DFT (r2SCAN) run on Sn4MgSe2Te3 (space group R3m), keeping the Pb4MgSe2Te3 lattice finished: softest optical mode frequency at q = 0 (negative if unstable) = 17.80 cm⁻¹